DFT results

- Cu₅PO₄Te [No. 129]: r2SCAN+D4 energy of formation -0.9 eV per atom
- GeSi₁₃ [No. 8]: PBEsol (remark: doubtful) mean electron mass 0.26 electron masses
- Ta₂Al₃ [No. 63], at 20 GPa: LDA density of states within about 0.2 eV of the Fermi level 0.532 states/eV per atom
- Ni₃C [No. 182]: RPA@r2SCAN (remark: doubtful: it includes the strain energy of another functional's geometry) energy of formation 0.1 eV per atom [observed: Ni3C (R-3c): formation enthalpy 9.2 kcal/mol (298 K)]